{"formula": "manganese tungsten iodide MnWI5", "sg": "Ama2, No. 40", "xc": "r2SCAN+U+rVV10", "formation energy [eV/atom]": -0.45}
{"formula": "sodium lithium aluminum fluoride NaLi2AlF6", "sg": "R3, No. 146", "xc": "r2SCAN meta-GGA", "formation energy [eV/atom]": -3.44}
{"formula": "Cs2LiGdI6", "sg": "Fm-3m", "xc": "GGA-PBE", "formation energy [eV/atom]": -1.47}
{"formula": "intermetallic ScHfIr8", "sg": "P4/m, No. 83", "xc": "r2SCAN meta-GGA", "formation energy [eV/atom]": -0.49}
{"formula": "thorium nickel bismuth antimonide Th6Ni5Bi5Sb3", "sg": "P1, No. 1", "xc": "r2SCAN meta-GGA", "formation energy [eV/atom]": -0.84}
{"formula": "lithium scandium chloride LiSc2Cl6", "sg": "C2/c, No. 15", "xc": "r2SCAN meta-GGA", "formation energy [eV/atom]": -2.28}
{"formula": "lithium manganese silver antimonide Li4Mn2AgSb3", "sg": "Imm2, No. 44", "xc": "r2SCAN meta-GGA", "formation energy [eV/atom]": -0.47}
{"formula": "potassium nickel phosphide K2Ni4P3", "sg": "Amm2, No. 38", "xc": "r2SCAN+rVV10", "formation energy [eV/atom]": -0.40}